DFT results

Compound  Case  Method  Remark  Result
V_O near the interfaces of SiO$_{2}$ on polar-terminated Al$_{0.25}$Ga$_{0.75}$N  1.1 Å into the amorphous SiO2 from interface 2, the N face, (000-1), of Al0.25Ga0.75N against SiO2, total charge 0, reaction: Si-Si + a free H atom → Si• + H-Si, or a bridge of H  r²SCAN  one path at one site in one model; not checked against measurements  activation energy of the forward reaction 0.39 eV; barrier height for the reverse reaction 1.62 eV; E$_{FS}$ − E$_{IS}$ -1.24 eV
an O vacancy near the interface of SiO2 on the polar faces of 4H-SiC (model 4)  3.3 Å into the amorphous SiO2 from interface 1, the Si face, (0001), of 4H-SiC against SiO2, total charge 0, reaction: Si-Si + a free H atom → Si• + H-Si, or a bridge of H  LC-ωPBE  one path at one site in one model; may include a change elsewhere in the stack; the start is hardly a minimum; not checked against measurements  activation energy of the forward reaction 0.03 eV; E$_{FS}$ − E$_{IS}$ -2.44 eV
SiO$_{2}$ on Si$_{0.75}$Ge$_{0.25}$(001) coherently strained to Si  Si dangling bond (backed by two Si and one Ge, a model of the Pb1 centre) near the interface, 1.0 Å into the Si0.75Ge0.25 from interface 1, total charge 0, reaction: Si-H + NH3 → Si-NH2 + H2  RPBE  one path at one site in one model; the bonds that change differ from those named; an end point may not be fully relaxed; not checked against measurements  activation energy of the forward reaction 1.95 eV; barrier height for the reverse reaction 1.68 eV; E$_{FS}$ − E$_{IS}$ 0.27 eV
single O vacancy near where noncrystalline Al$_{2}$O$_{3}$ meets the (001) face of SnO  2.7 Å into the amorphous Al2O3 from interface 1, total charge +1, reaction: H in the O vacancy → the vacancy + H on a nearby anion  HISS  one path at one site in one model; an end point may not be fully relaxed; not checked against measurements  activation energy of the forward reaction 2.45 eV
Si dangling bond back-bonded to three Si atoms near the Al$_{2}$O$_{3}$/Si(001) interface  0.5 Å into the Si from interface 2, the lower (001) face of Si against Al2O3, total charge -1, reaction: Si-H + H in a bond of the channel → bare Si + H2  HSE06  one path at one site in one model; the bonds that change differ from those named; this method missed its lab check  activation energy of the forward reaction 1.12 eV; barrier height for the reverse reaction 1.02 eV; E$_{FS}$ − E$_{IS}$ 0.11 eV
Ge dangling bond bonded to two O atoms and one Ge atom near the interface between GeO$_{2}$ and Ge(001) in model 2  1.1 Å into the amorphous GeO2 from interface 1, total charge 0, reaction: Ge-H + H2O → Ge-OH + H2  RPBE  one path at one site in one model; an end point may not be fully relaxed; not checked against measurements  activation energy of the forward reaction 1.64 eV; barrier height for the reverse reaction 1.25 eV; E$_{FS}$ − E$_{IS}$ 0.39 eV
three-coordinated Si defect (2 × Si, 1 × O neighbors) near the interface of Si(001) with HfO$_{2}$  0.6 Å into the Si from interface 2, the lower (001) face of Si against HfO2, total charge 0, reaction: among the atoms of Si• + HF, a step that breaks Hf-F and O-Hf and forms Si-F  LC-ωPBE  one path at one site in one model; a more direct path may be much lower; the reactants have a lower arrangement; not checked against measurements  activation energy of the forward reaction 0.60 eV
an O vacancy near the interface of SiO2 on Si0.5Ge0.5(001) strained to Si  5.7 Å into the amorphous SiO2 from interface 1, total charge 0, reaction: Si-Si + HF → Si-F + H-Si  HISS  one path at one site in one model; the reactants have a lower arrangement; not checked against measurements  activation energy of the forward reaction 1.35 eV; E$_{FS}$ − E$_{IS}$ -3.01 eV
O vacancy near the interface of a-SiO$_{2}$ on ML MoS$_{2}$  2.5 Å into the amorphous SiO2 from interface 1, total charge 0, reaction: Si-Si + NH3 → Si-NH2 + H-Si  HISS  one path at one site in one model; not checked against measurements  activation energy of the forward reaction 1.44 eV; barrier height for the reverse reaction 2.95 eV; E$_{FS}$ − E$_{IS}$ -1.51 eV
vacant O site near the junction of SiO$_{2}$ with the (001) surface of Si  5.9 Å into the amorphous SiO2 from interface 1, total charge 0, reaction: Si-Si + HCl → Si-Cl + H-Si  HISS  one path at one site in one model; an end point may not be fully relaxed; may include a change elsewhere in the stack; not checked against measurements  activation energy of the forward reaction 2.12 eV; barrier height for the reverse reaction 1.70 eV; E$_{FS}$ − E$_{IS}$ 0.42 eV
a regular O atom near the interface of amorphous SiO2 on rutile SnO2(101)  3.7 Å into the amorphous SiO2 from interface 1, total charge +1, reaction: O-H → H on another O, sought towards the channel's middle  HSE06  one path at one site in one model; a higher saddle may be missing; the reactants have a lower arrangement; not checked against measurements  activation energy of the forward reaction 0.58 eV
a Ga dangling bond (backed by three N) near the interface of SiO2 on the polar faces of GaN  0.7 Å into the GaN from interface 1, the Ga face, (0001), of GaN against SiO2, total charge 0, reaction: among the atoms of Ga-H + NH3, a step that breaks Ga-H and N-H and forms Ga-N and H-H  r2SCAN+rVV10  one path at one site in one model; a more direct path may be much lower; not checked against measurements  activation energy of the forward reaction 1.57 eV; barrier height for the reverse reaction 0.36 eV
C dangling bond back-bonded to three C atoms near the SiO$_{2}$/diamond(111) interface  0.7 Å into the diamond from interface 2, total charge 0, reaction: C• + H2 → C-H + H  RPBE  one path at one site in one model; not checked against measurements  activation energy of the forward reaction 0.46 eV; barrier height for the reverse reaction 0.37 eV; E$_{FS}$ − E$_{IS}$ 0.09 eV
a regular Si-N bond near the interface of Si3N4 on Si(001)  1.7 Å into the amorphous Si3N4 from interface 2, total charge 0, reaction: among the atoms of Si-N + H2, a step that breaks H-H and forms Si-H and N-H  RPBE  one path at one site in one model; a more direct path may be much lower; not checked against measurements  activation energy of the forward reaction 2.27 eV; barrier height for the reverse reaction 1.18 eV
three-coordinated Ge defect (2 × Ge, 1 × O neighbors) near the interface of Ge(001) with HfO$_{2}$  0.4 Å into the Ge from interface 2, the lower (001) face of Ge against HfO2, total charge +1, reaction: Ge-H → bare Ge + H in a nearby bond  r²SCAN  one path at one site in one model; a route with other bond changes is lower; more than one step, with one saddle converged; a carrier stays in the bands, so the reacting atoms have another charge; not checked against measurements  activation energy of the forward reaction 1.66 eV; barrier height for the reverse reaction 0.52 eV
near-interfacial V_O in an amorphous La$_{2}$O$_{3}$/HfO$_{2}$ bilayer, both layers amorphous  5.7 Å into the amorphous La2O3 from interface 1, total charge +1, reaction: H in the O vacancy → the vacancy + H on a nearby anion  r²SCAN  one path at one site in one model; may include a change elsewhere in the stack; a lower spin state wasn't relaxed; not checked against measurements  activation energy of the forward reaction 2.23 eV; barrier height for the reverse reaction 0.26 eV; E$_{FS}$ − E$_{IS}$ 1.98 eV
vacant O site near the junction of Si$_{4}$O$_{5}$N$_{2}$ with the (001) surface of Si  1.3 Å into the Si from interface 2, total charge 0, reaction: Si-Si + H2 → Si-H + H-Si  HISS  one path at one site in one model; not checked against measurements  activation energy of the forward reaction 1.15 eV; barrier height for the reverse reaction 1.71 eV; E$_{FS}$ − E$_{IS}$ -0.56 eV
near-interfacial V_O in an amorphous HfO$_{2}$/InGaZnO$_{4}$ bilayer, both layers amorphous  5.6 Å into the amorphous HfO2 from interface 2, total charge +2, reaction: H in the O vacancy + H on a nearby anion → the vacancy + H2  HISS  one path at one site in one model; the H2 is bound to the site; only one step of a longer route, starting from an intermediate; not checked against measurements  activation energy of the forward reaction 0.22 eV
a Si dangling bond (backed by three N) near the interface of Si3N4 on the polar faces of Al0.25Ga0.75N  1.0 Å into the amorphous Si3N4 from interface 2, the N face, (000-1), of Al0.25Ga0.75N against Si3N4, total charge 0, reaction: Si-H + H2O → Si-OH + H2  RPBE  one path at one site in one model; not checked against measurements  activation energy of the forward reaction 1.59 eV; barrier height for the reverse reaction 1.32 eV; E$_{FS}$ − E$_{IS}$ 0.27 eV
near-interfacial V_O in an amorphous Y$_{2}$O$_{3}$/SiO$_{2}$ bilayer, both layers amorphous  0.7 Å into the amorphous Y2O3 from interface 1, total charge 0, reaction: the O vacancy + H2 → 2 H on its cations  r2SCAN+rVV10  one path at one site in one model; the H2 is bound to the site; the start is hardly a minimum; not checked against measurements  activation energy of the forward reaction 0.03 eV; E$_{FS}$ − E$_{IS}$ -1.19 eV
V_O defect in the vicinity of the interface between HfO$_{2}$/SiO$_{2}$ and Si$_{0.75}$Ge$_{0.25}$(001) coherently strained to Si  0.7 Å into the amorphous SiO2 from interface 1, the upper (001) face of Si0.75Ge0.25 against SiO2, total charge 0, reaction: Si-Si + H2O → Si-OH + H-Si  r2SCAN+rVV10  one path at one site in one model; not checked against measurements  activation energy of the forward reaction 0.68 eV; barrier height for the reverse reaction 2.14 eV; E$_{FS}$ − E$_{IS}$ -1.46 eV